{"formula": "Ti3C2Si MAX phase", "case": "+3% (10-10) biaxial strain", "xc": "HSE06 hybrid DFT", "DOS near EF (about ±0.4 eV) [states/eV per atom]": 0.263, "strain energy Es [meV atom⁻¹]": 28.50, "average of the two in-plane principal stresses (tension taken as positive) [GPa]": 12.27}